Computed values

TaNb2C3 (space group Immm), (103) surface; DFT-r2SCAN; γ_surf 1.62 J m-2
(001)-oriented Cd1 Pd1 Zr4 surface (space group #123); DFT-r2SCAN; γ_surf 1.33 J m-2